DFT results

monoclinic zirconia, La-on-Zr substitution neighboring the F interstitial, charge -2, atom: Zr with 7 O at 2.01 to 2.32 Å and 1 F at 2.25 Å, 2.3 Å from the defect | r²SCAN | Bader charge of Zr (ground state): 2.65 e | change in the Bader charge of Zr (from the perfect crystal): -0.01 e